Calculated properties

crystal; case; method; remark; Ti 2p3/2 relative binding energy (substrate line set to zero) [eV]
clean (101)-oriented anatase-type TiO2 surface; "surface Ti atom (bonded to 5 O, and to S of the adsorbate; 0.7 Å below the adsorbate-free surface's top heavy atom) beside intact adsorbed EtSH, at a coverage of 0.86/nm²"; HSE06 ΔSCF on r2SCAN+rVV10 geometries; "its lab check passed, but had no case like this; less sure for a transition metal in a compound"; -0.18